First-principles data

- ZrSc2As2 (P4/mbm): DFT-r2SCAN reflectivity for light of wavelength 450 nm 39 %, reflectivity for light of wavelength 550 nm 44 %, reflectivity for light of wavelength 633 nm 45 %, reflectivity for light of wavelength 650 nm 45 %
- NbMg2AcN4 (Pmn21): DFT-r2SCAN electron density-of-states effective mass 0.60 m_e, NC (300 K) 1.2e+19 cm⁻³, energy separation to the next conduction band 0.69 eV, hole eff. mass 1.8 m_e, hole density-of-states effective mass 4.0 m_e, effective density of states for holes at T = 300 K 2e+20 cm⁻³
- TiNp3Tl3S8 (R-3m): r2SCAN+rVV10 minimum titanium–sulfur bond distance d_min 2.51 angstrom, minimum neptunium–sulfur bond distance d_min 2.75 angstrom, minimum thallium–sulfur bond distance d_min 3.17 angstrom
- RuHg2RbBr8 (P-1): DFT-HSE06 largest sphere-integrated Ru moment magnitude 0.78 μB
- MgTiNb (Cmme): DFT-r2SCAN average Bader volume of Mg 14.5 Å3, average Bader volume of Ti 21.9 Å3, average Bader volume of Nb 20.4 Å3
- double perovskite UMnSr2O6: r2SCAN+U shifted to the HSE06 gap RI (long-wavelength limit) 2.08, clamped-ion dielectric permittivity ε(∞) 4.33, index of refraction at 589 nm 2.17, long-wavelength birefringence 0.014, birefringence at 589 nm 0.015, lowest photon energy with direct absorption coefficient α_dir ≥ 1 μm⁻¹ 3.14 eV
- NpNiBaO6 (C2): r2SCAN+U electron m* at 7° relative to the a–b plane normal 30 m_e, electron effective mass along b 34 m_e
- UCr2Tl3Te6 (C2/m): r2SCAN+rVV10 ωp 1.10 eV, rms electron group velocity at EF 2.35 ×10⁵ m/s, interconnect figure of merit ρλ 105 ×10⁻¹⁶ Ω m², ωp,min 1.02 eV, maximum plasma frequency 1.22 eV, resistivity × MFP along the best axis 85.9 ×10⁻¹⁶ Ω m²
- PtPdLa2P2 (P-6m2): DFT-r2SCAN minimum palladium–phosphorus bond distance d_min 2.45 angstrom, minimum platinum–phosphorus bond distance d_min 2.45 angstrom, minimum lanthanum–palladium bond distance d_min 3.18 angstrom
- copper germanium sulfide (P31m): DFT-r2SCAN L* (CIELAB colour) 64, a* -3, CIE 1976 b* coordinate 3, C* 4
- BaPdAs (P213): r2SCAN+rVV10 V/N 25.6 Å³ per atom
- HfCoCa2O6 (P21/c): r2SCAN+U electron density-of-states effective mass 2.6 m_e, NC (300 K) 1e+20 cm⁻³, energy separation to the next conduction band of the same spin 0.00 eV, hole eff. mass 8.6 m_e, hole density-of-states effective mass 12 m_e, effective density of states for holes at T = 300 K 1e+21 cm⁻³
- Bi2PtTi6 (P-62m): DFT-r2SCAN E_form -0.38 eV/atom
- MgLuRbS3 (Cmcm): DFT-HSE06 computed Eg (direct) 4.05 eV, computed Eg^SOC 3.93 eV
- MgRuSn4 (I4/mcm): DFT-r2SCAN position of the reflectivity dip 440 nm, reflectance R(λ_dip) 55 %
- MnRu2Ge (Fm-3m): DFT-r2SCAN minimum ruthenium–germanium bond distance d_min 2.59 angstrom, minimum ruthenium–manganese bond distance d_min 2.59 angstrom
- Ra2PI (R-3m): r2SCAN+rVV10 mn* parallel to the (001) plane 0.47 m_e, effective electron mass in the c direction 0.48 m_e
- Ga4Sb3As (I-42m): GW (G0W0 from r2SCAN) computed band gap Eg 0.84 eV [lab value: GaAs0.25Sb0.75 (alloy, F-43m): band gap = 0.68 eV (polycrystal, 300 K, optical)]
- MnSrN2 (P21/c): DFT-r2SCAN single-crystal elastic constant C11 129 GPa, single-crystal elastic constant C12 97.0 GPa, single-crystal elastic constant C13 81.8 GPa, single-crystal elastic constant C22 113 GPa, single-crystal elastic constant C23 68.7 GPa, single-crystal elastic constant C33 111 GPa
- Fr3Hg2Cl2F5 (I4/mmm): r2SCAN+rVV10 per-atom electron population of the occupied Hg(5d) states 9.9, centre of gravity of the occupied Hg 5d states with respect to the top of the valence band -4.63 eV, per-atom electron population of the occupied Cl(3p) states 5.6, centre of gravity of the occupied Cl 3p states with respect to the top of the valence band -1.59 eV, per-atom electron population of the occupied F(2p) states 5.8, centre of gravity of the occupied F 2p states with respect to the top of the valence band -2.25 eV
- AuAgIrLa2 (P4/nmm): DFT-r2SCAN volume-specific absorption cross-section σ_abs/V of a small sphere in H₂O (400–700 nm) 17 μm²/μm³, volume-specific absorption cross-section σ_abs/V of a small sphere in H₂O (700–1350 nm) 5.7 μm²/μm³
- PbBAsO5 (P31): DFT-r2SCAN K/G 2.13, longitudinal acoustic velocity 4.95 km/s, speed of sound (transverse waves) 2.66 km/s, Debye sound velocity vD 2.97 km/s, θ_Debye 378 K, κ_min 1.0 W m-1 K-1
- Nb4GeB (P4/mcc): DFT-r2SCAN unscreened Drude plasma frequency ħω_p 3.51 eV, lowest bare plasma energy over all polarisations 3.15 eV, lowest plasmon energy 20.60 eV, solar absorptivity of the opaque material 41 %, luminous transmittance of a 10 nm thick film 17 %, spectral extent of optical hyperbolicity 0.00 eV
- Al6Ir5Co (Cmmm): DFT-r2SCAN modulus of rigidity (G) 127 GPa, Young's modulus 323 GPa, negative ratio of transverse to axial strain 0.27, ρ 12.4 g/cm³, bulk modulus (K) 235 GPa, Ranganathan–Ostoja-Starzewski anisotropy index 0.15
- Al2Co (Fd-3m): DFT-r2SCAN L* (CIELAB colour) 75, a* 1, CIE 1976 b* coordinate 3, C* 3
- C12H18N4NiO3 (P-1): r2SCAN+rVV10 electron effective mass 4.10 m_e
- Ba6In2OF (Fm-3m): r2SCAN+rVV10 single-crystal elastic constant C11 56.7 GPa, single-crystal elastic constant C12 20.0 GPa, single-crystal elastic constant C44 16.9 GPa
- CuLa3GeSe7 (P63): r2SCAN+rVV10 shifted to the HSE06 gap n⊥c (λ = 589 nm) 3.05, refractive index for 589 nm light polarised parallel to the c-axis 2.95
- NdCrAsO (P4/nmm): DFT-r2SCAN single-crystal elastic constant C11 135 GPa, single-crystal elastic constant C12 63.8 GPa, single-crystal elastic constant C13 61.7 GPa, single-crystal elastic constant C33 101 GPa, single-crystal elastic constant C44 43.2 GPa, single-crystal elastic constant C66 57.0 GPa
- MgCuRbCl6 (C2): r2SCAN + SOC hole-band spin splitting 4 meV, conduction-band spin splitting 7 meV
- RhNa2TeO6 (R3): DFT-HSE06 largest sphere-integrated Rh moment magnitude 0.55 μB, largest sphere-integrated O moment magnitude 0.13 μB
- NbTi6Sb (Amm2): DFT-r2SCAN electronic density of states at the Fermi level N(EF) 0.80 per eV per atom